Simulation summary

Q: What does DFT (LDA) give for InGa3Te2Se2 (P3m1) (remark: doubtful: it includes the strain energy of another functional's geometry)?
A: The formation energy per atom is -0.4 eV/atom.

Q: What does WC give for Sr2ZrVO6 (P4/mmm) (+4.5% biaxial strain in the (001) plane, other dimensions held) (remark: doubtful: it includes the strain energy of another functional's geometry)?
A: The elastic strain energy is 96.05 meV per atom.

Task: estimate the SCAN result for rhombohedral InPb (R-3m, rhombohedral).
Answer: V/N 29 Å3/atom

Task: estimate the r²SCAN+D3(BJ) result for TaMo3S8 (Imm2).
Answer: V/N 18 Å3/atom